VASP (HSE06, coarse mesh) run on AlIn₃As₄ with +2% applied strain finished: radiative coefficient B = 0.825 10⁻¹⁰ cm³/s, log10 of the direct hole Auger coefficient Cp = -28.09 cm⁶/s, height of the lowest X or L valley = 0.820 eV
learned potential, on a structure that it relaxed and DFT didn't run on MgZn2-type CdCu₂ (10-10) surface finished: adsorption energy of H by a learned potential, on a structure that it relaxed and DFT didn't = -0.15 eV, adsorption energy of CH3 by a learned potential, on a structure that it relaxed and DFT didn't = 1.01 eV, adsorption energy of H less that of CH3 by a learned potential, on a structure that it relaxed and DFT didn't = -1.15 eV